GGA-PBEsol run on Ti3Ru4Al, (100) film, about 9 Å thick ({110} on the underlying cubic axes), with Ir for the outermost Al finished: N(E) within ~0.2 eV of EF = 0.894 states/eV per atom
GGA-PBEsol run on HfScP2(110) slab [I4_1/amd], 5.5 Å film finished: N(E) within ~0.2 eV of EF = 0.444 states/eV per atom
r²SCAN+SOC run on WTa5(010) slab [Cmmm], 13.9 Å film finished: N(E) within ~0.2 eV of EF = 1.210 states/eV per atom
r²SCAN+D3(BJ) run on GaPd2Ca2 [C2/c] finished: N(E) within ~0.2 eV of EF = 0.292 states/eV per atom
r2SCAN meta-GGA run on ThSb, (110) slab, about 11 Å thick, with La for the outermost Th finished: N(E) within ~0.2 eV of EF = 0.718 states/eV per atom
PBEsol+SOC run on SnMnSe4 [C2/m], two-dimensional crystal, 1 layer finished: N(E) within ~0.2 eV of EF = 0.229 states/eV per atom, maximum atom-resolved spin moment = 3.021 μ_B, largest orbital moment magnitude on any atom = 0.036 μ_B
N12 run on Al2Ag2Y(110) slab [P4/nmm], 8.5 Å film finished: N(E) within ~0.2 eV of EF = 0.614 states/eV per atom
GGA-PBEsol run on RuRhAl2 [Fm-3m], (110) surface, 10.5 Å film (remark: doubtful) finished: N(E) within ~0.2 eV of EF = 0.483 states/eV per atom
r²SCAN+SOC run on Ta2Rh3 [Fdd2] finished: N(E) within ~0.2 eV of EF = 0.641 states/eV per atom
optB86b-vdW run on W3Nb [Fm-3m] finished: N(E) within ~0.2 eV of EF = 0.406 states/eV per atom, mean magnitude of the group velocity on the Fermi surface = 7.958 10⁵ m/s
GGA-PBEsol run on Mo2IrNiGe2 [P-4m2], (001) surface, 12.6 Å film finished: N(E) within ~0.2 eV of EF = 0.892 states/eV per atom, electron spin polarization in an energy window around EF = 10.18 %, maximum atom-resolved spin moment = 0.680 μ_B
WC run on In2Ti5Sb [I4/mmm] finished: N(E) within ~0.2 eV of EF = 0.925 states/eV per atom
vdW-DF3-opt2 run on La2IrGe, (100) film, about 11 Å thick (on the ordered crystal's own axes) finished: N(E) within ~0.2 eV of EF = 0.825 states/eV per atom
GGA-PBEsol run on In3Pt2(10-10) slab [P-3m1], 7.9 Å film finished: N(E) within ~0.2 eV of EF = 0.333 states/eV per atom
BEEF-vdW run on ordered Mg0.2Zn0.8Sc(110) slab [P4/mmm], 9.3 Å film finished: N(E) within ~0.2 eV of EF = 1.306 states/eV per atom
MS-B86bl run on AlRu2Si(110) slab [P4/mmm], 6.2 Å film (remark: doubtful) finished: N(E) within ~0.2 eV of EF = 0.612 states/eV per atom
r2SCAN meta-GGA run on Al5Cu2, (101) slab, about 8 Å thick (remark: doubtful) finished: N(E) within ~0.2 eV of EF = 0.330 states/eV per atom
GGA-PBEsol run on orthorhombic perovskite CrCaO3(001) slab, 10.5 Å film (remark: not the ground state) finished: N(E) within ~0.2 eV of EF = 0.600 states/eV per atom, electron spin polarization in an energy window around EF = 99.97 %, maximum atom-resolved spin moment = 1.855 μ_B
HSE06 hybrid DFT run on Pd3Mg2Sb(11-20) slab [P-3m1], 9.1 Å film finished: N(E) within ~0.2 eV of EF = 0.281 states/eV per atom
r2SCAN meta-GGA run on Al2InZn2(100) slab [I4/mmm], 7.9 Å film (remark: doubtful) finished: N(E) within ~0.2 eV of EF = 0.307 states/eV per atom
HSE06 hybrid DFT run on Sn6Mg5Ca, (010) slab, about 14 Å thick ({110} on the underlying tetragonal axes), with Zn for the outermost Mg (remark: doubtful) finished: N(E) within ~0.2 eV of EF = 0.326 states/eV per atom
TASK run on SnNiCuAg(010) slab [Ama2], 8.9 Å film (remark: doubtful) finished: N(E) within ~0.2 eV of EF = 0.442 states/eV per atom
r2SCAN meta-GGA run on Rh3GeBi2 [Cmc21], (100) surface, 11.6 Å film finished: N(E) within ~0.2 eV of EF = 0.642 states/eV per atom
optB88-vdW run on Sc5CN4 [I4/m] finished: N(E) within ~0.2 eV of EF = 0.306 states/eV per atom
HSE06 hybrid DFT run on Cr4V5(110) slab [I4/mmm], 12.3 Å film finished: N(E) within ~0.2 eV of EF = 0.726 states/eV per atom
optB88-vdW run on Bi2Te3-type In2Te3 finished: N(E) within ~0.2 eV of EF = 0.304 states/eV per atom
rVV10 run on NiCaAsN(100) slab [P4/nmm], 7.3 Å film finished: N(E) within ~0.2 eV of EF = 0.517 states/eV per atom
GGA-PBEsol run on HgDy(110) slab [Pm-3m], 5.2 Å film finished: N(E) within ~0.2 eV of EF = 4.265 states/eV per atom, electron spin polarization in an energy window around EF = -77.48 %, maximum atom-resolved spin moment = 4.517 μ_B
LDA (VWN) run on Ag8Rh [I4/mmm] finished: N(E) within ~0.2 eV of EF = 0.406 states/eV per atom
GGA-PBEsol run on TlSmTe2(11-20) slab [R-3m], 4.5 Å film finished: N(E) within ~0.2 eV of EF = 2.624 states/eV per atom, electron spin polarization in an energy window around EF = 76.60 %, maximum atom-resolved spin moment = 5.348 μ_B
DFT-LDA run on Al6Zn2Rh [P-62m] finished: N(E) within ~0.2 eV of EF = 0.324 states/eV per atom
r²SCAN+D3(BJ)-ATM+SOC run on GaIn5Y6(100) slab [Cmmm], 7.8 Å film finished: N(E) within ~0.2 eV of EF = 1.025 states/eV per atom